Simulation summary

Compound, Space group, Method, Remark, Energy of the lowest plasmon for the best-conducting or the mean polarisation [eV]
Ca2Cu6As5, I4/mmm, "r²SCAN, for the best-conducting or the mean polarisation", above a zero of ε1 at 1.07 eV that is too damped to count, 15.47